Simulation summary

Sc2Ni5Cu5 [#47], Hf-for-Sc substitution (next to 10 Cu and 8 Ni), 1 in every 4 substituted by r2SCAN => substitution energy 0.4 eV
Sr5CaZn6 [#12], La-for-Sr substitution (site 3 of 3), 1 in every 15 substituted by HSE06 => substitution energy -0.5 eV